Ti<sub>2</sub>NbN<sub>3</sub> (Cmmm, no. 65) was studied in DFT-PBEsol, where its computed bandgap energy equals 0.0 eV.

Ti<sub>3</sub>Al<sub>3</sub>C<sub>5</sub> (P6<sub>3</sub>/mmc, no. 194) (in the unit cell of Hf<sub>3</sub>Al<sub>3</sub>C<sub>5</sub>) was studied in DFT-r2SCAN, where its computed bandgap energy equals 0.0 eV.

ZrSi<sub>5</sub>N<sub>8</sub> (I-4, no. 82) was studied in WC, where its computed bandgap energy equals 3.2 eV.

Within PBE0@PBE, WSeTe (P-6m2, no. 187) (+1% isotropic strain within the (0001) plane) is found to have a computed bandgap energy of 1.7 eV.

In<sub>5</sub>GaN<sub>6</sub> (P31m, no. 157) was studied in PBE0, where its computed bandgap energy equals 1.7 eV.

Within DFT (LDA), praseodymium oxide chloride (PrOCl) (P4/nmm, no. 129) (+3% (001) biaxial strain, out-of-plane dimension fixed) is found to have a computed bandgap energy of 0.0 eV.

In<sub>2</sub>GeSiO<sub>7</sub> (Cm, no. 8) (-1% isotropic strain within the (010) plane) was studied in HSE06@PBE, where its computed bandgap energy equals 4.3 eV.

CuSn<sub>5</sub>O<sub>6</sub> (P4mm, no. 99) (+2.4% isotropic strain within the (001) plane) was studied in rev-vdW-DF2, where its computed bandgap energy equals 0.0 eV.

Experimentally, NbO2 (I41/a) at ambient pressure has a band gap of 0.88 eV. Within rSCAN, niobium(IV) oxide (NbO<sub>2</sub>) (Fm-3m, no. 225) (external pressure of 6 GPa) is found to have a computed bandgap energy of 0.0 eV.

Within DFT-PBEsol, WTi<sub>2</sub>VO<sub>8</sub> (C222, no. 21) (+1.2% [010] uniaxial strain) is found to have a computed bandgap energy of 0.0 eV.

K<sub>4</sub>HfCO<sub>6</sub> (Imm2, no. 44) was studied in DFT (LDA), where its computed bandgap energy equals 3.2 eV.

W<sub>2</sub>MoO<sub>9</sub> (Cmmm, no. 65) (+1.5% isotropic strain within the (100) plane) was studied in HSE06@PBE, where its computed bandgap energy equals 1.8 eV.